Compound	Space group	Functional	Result
fcc lanthanum	-	r²SCAN	mean La Bader volume 36.9 Å³
Ca2MnAlSe5	Cmc2_1, #36	HSE06	calculated VBM–CBM gap 0.00 eV